Simulation summary

EuAgSn3 in I4mm
functional: DFT-r2SCAN
lowest optical phonon at the zone centre (negative if imaginary): 35.12 cm⁻¹

LiMn2IO6 in R3, No. 146
functional: SevenNet-0 (machine-learned potential)
lowest optical phonon at the zone centre (negative if imaginary): -98.50 cm⁻¹

Sr3Ca5As4 in C2, No. 5, strained +1.12% in shear between [010] and [001]
functional: DFT-r2SCAN
lowest optical phonon at the zone centre (negative if imaginary): 33.43 cm⁻¹

Li3SbS4 in P-43m, No. 215
functional: DFT-r2SCAN
lowest optical phonon at the zone centre (negative if imaginary): 126.2 cm⁻¹

CuAl2-type Ta2Ni, +3% (001) biaxial strain, out-of-plane dimension fixed
functional: DFT-HSE06
lowest optical phonon at the zone centre (negative if imaginary): 50.11 cm⁻¹

ZrTiCo2Cu2In2 in P-4m2, No. 115, biaxial ε∥ = -0.8%, (110) plane
functional: DFT-r2SCAN
lowest optical phonon at the zone centre (negative if imaginary): 61.99 cm⁻¹

Mg2VO4 in C2/m, No. 12
functional: DFT-r2SCAN
lowest optical phonon at the zone centre (negative if imaginary): 41.42 cm⁻¹

Na2CuSbS4 in I-42m
functional: DFT-HSE06
lowest optical phonon at the zone centre (negative if imaginary): 69.87 cm⁻¹